Computed values

| compound | system | functional | remark | net growth per cycle (GPC) of Rh at 300 °C [atoms/nm²] |
|---|---|---|---|---|
| thermal ALD Rh on Rh(111), pulse sequence [RhCl(PF3)2]2 → O2 → CH3OH | doses: 10 Pa for 2 s then 100 Pa for 10 s then 100 Pa for 10 s, with 5 s purges | a mean-field microkinetic model on r²SCAN+rVV10//rev-vdW-DF2 (worse than guessing on published processes) | this model missed its lab check; the slab's lower magnetic state isn't used; no growth of Rh, with solid RhO2 favoured; that may be false, as this functional puts deposition too far uphill | 0.00 |